K2HAsO4·6H2O (Cc, No. 9); r2SCAN meta-GGA; electron mass (along [10−1]) 0.56 m_e; electron mass (across that direction) 0.58 m_e
C11H16N2O6Zn (P1, No. 1); r2SCAN+rVV10; elastic constant (C45) 6.9 GPa; elastic constant (C46) 3.4 GPa; elastic constant (C56) 2.2 GPa
TiNb3C4 (Cmmm, No. 65); r2SCAN meta-GGA; elastic constant (C44) 186 GPa; elastic constant (C55) 256 GPa; elastic constant (C66) 184 GPa
LiCaGaN2 (P2_1/c, No. 14); r2SCAN meta-GGA; quadrupole coupling size (Ca) 2.03 MHz; highest NQR line (Ca) 0.400 MHz; field gradient Vzz (Ga) -2.54 ×10²¹ V/m²; field gradient's asymmetry (Ga) 0.58; quadrupole coupling size (Ga) 10.5 MHz; highest NQR line (Ga) 5.53 MHz
MnPt14Cu (P4/mmm, No. 123); r2SCAN meta-GGA; sizes of spin moments (with spin-orbit coupling, Mn) 4.02 μB
NaPdUS3 (Cmcm, No. 63); r2SCAN meta-GGA; electrons per atom (filled shells, Pd 4d) 9.1; band centre from the valence band top (filled shells, Pd 4d) -2.35 eV; electrons per atom (filled shells, U 6d) 2.7; electrons per atom (filled shells, U 5f) 2.8; band centre from the valence band top (filled shells, U 5f) -1.04 eV; electrons per atom (filled shells, S 3p) 4.5
Zr6OsCl15 (Im-3m, No. 229); r2SCAN+rVV10; volume 24.9 Å³/atom
K2CuFe(CN)6 (C2/m, No. 12); r2SCAN meta-GGA; quadrupole coupling size (Cu) 85.0 MHz; highest NQR line (Cu) 42.5 MHz; field gradient Vzz (Fe) 0.79 ×10²¹ V/m²; field gradient's asymmetry (Fe) 0.59
MgCr2O6 (Amm2, No. 38); r2SCAN+U; elastic constant (C11) 210 GPa; elastic constant (C12) 31.7 GPa; elastic constant (C13) 24.1 GPa; elastic constant (C22) 141 GPa; elastic constant (C23) 48.1 GPa; elastic constant (C33) 80.7 GPa
Cu2Zn2Ga (C2/m, No. 12); r2SCAN meta-GGA; absorption of a small sphere in water (400 to 700 nm) 12 μm²/μm³; absorption of a small sphere in water (700 to 1350 nm) 2.7 μm²/μm³
Mn (Im-3m); r2SCAN meta-GGA; reflectance (450 nm) 30 %; reflectance (550 nm) 36 %; reflectance (633 nm) 33 %; reflectance (650 nm) 32 %
C9H8N4 (P4_2/n, No. 86); r2SCAN+rVV10; mean Bader basin volume (C) 12.1 Å³; mean Bader basin volume (H) 5.5 Å³; mean Bader basin volume (N) 16.9 Å³
LaNiCu2 (P-1, No. 2); r2SCAN meta-GGA; absorption of a small sphere in water (400 to 700 nm) 16 μm²/μm³; absorption of a small sphere in water (700 to 1350 nm) 5.8 μm²/μm³
KCeBr5 (C2/c, No. 15); HSE06 hybrid DFT; calculated least direct gap 2.24 eV; calculated band gap with spin-orbit coupling 2.09 eV; calculated least direct gap with spin-orbit coupling 2.09 eV
Mg4Pd5Bi (P4/mmm); r2SCAN meta-GGA; resistivity times mean free path along worst axis 19.0 ×10⁻¹⁶ Ω m²
Co2PuI8 (P-1, No. 2); r2SCAN+U+rVV10; sizes of spin moments (with spin-orbit coupling, Co) 2.53 μB; sizes of spin moments (with spin-orbit coupling, Pu) 4.38 μB; net spin moment (with spin-orbit coupling) 9.93 μB per formula unit